Boltzmann equation in r2SCAN predicts that K4Pt3S5 (space group P6_3/mcm) (temperature: 300) has a mean width of the phonons, as a share of their frequency, in r2SCAN at 300 K of 2.8 % and a share of the lattice thermal conductivity that is tunnelling between modes in r2SCAN at 300 K of 19 %. r²SCAN gives YTa2NbO6 (space group Ama2) an energy of formation of -2.98 eV/atom. linear response in r2SCAN predicts that Mg2CdB2 (space group R-3m) (spin-orbit: if heavy) has an electron-phonon coupling λ of 0.31. DD-r2SCANH with spin-orbit coupling predicts that LaGaAs2 (space group Cmc2_1) has an excess of the least direct gap over the band gap by DD-r2SCANH of 0.00 eV.